According to r2SCAN, an O atom (bonded to 1 In and 3 Zn at 1.93 to 2.31 Å) in low-density non-crystalline InGaZnO₄ (mass density 5.24 g/cm³) (undefected host, quenched structure no. 8) (remark: such values missed their lab check; a learned potential made the glass) has a quadrupole coupling C_Q of ¹⁷O of 1.69 MHz and a field-gradient asymmetry η of 0.62.